1. Ti3Zr3VBi2 in P-62m: r2SCAN density 7.835 g/cm³, mean distance to the nearest neighbour 2.776 Å, lattice constant a 7.460 Å, lattice constant c 3.896 Å, mean distance from the Ti site to its 2 nearest neighbours 2.564 Å
2. Sr₃Li₄Si₂ in C2/m: r2SCAN density 2.498 g/cm³, mean distance to the nearest neighbour 2.908 Å, lattice constant a 10.68 Å, lattice constant b 4.928 Å, lattice constant c 9.479 Å, β of the conventional cell 112.5 °
3. TiTa4 in Fmmm: PBEsol density 14.68 g/cm³, mean distance to the nearest neighbour 2.819 Å, lattice constant a 3.279 Å, lattice constant b 4.605 Å, lattice constant c 23.11 Å, mean distance from the Ta site to its first shell of neighbours 2.951 Å
4. Mo₅Sb₄ in I4/m: r2SCAN density 9.000 g/cm³, mean distance to the nearest neighbour 2.703 Å, lattice constant a 10.16 Å, lattice constant c 3.457 Å, mean distance from the Mo site to its first shell of neighbours 2.874 Å